When intermetallic NaMg₅ (space group P6̄2m, hexagonal) is calculated with PBEsol (remark: doubtful), the mixing energy relative to Na and Mg in the P63/mmc structure is 60.87 meV/atom.